- Ge(001)-(2×1):Cl, reaction Si2H6(g) + Cl* → SiH3* + SiH3Cl(g) (exchange with a surface group; the two bonds swap partners) at a surface Sn atom next to Ge, 2.56 nm² cell: r2SCAN+rVV10 d(Si–Sn) at the TS (bond formed) 2.87 Å, d(Si–Cl) at the TS (bond formed) 2.35 Å, TS bond length of the Si–Si bond that is cleaved 2.52 Å, transition-state interatomic distance of the Sn–Cl bond broken in the reaction 3.61 Å, νi(TS), lower bound 231 cm^-1